First-principles data

crystal, system, method, O-C distance at the transition state (a bond that the reaction breaks) [Å], lower bound on the transition state's imaginary frequency [cm-1]
clean (0001) surface of Ru, "reaction OMe* → O* + CH3* (ligand's decomposition on a metal; following MeOH → OMe* + H), 1.01 nm² surface cell", r2SCAN+rVV10, 1.87, 695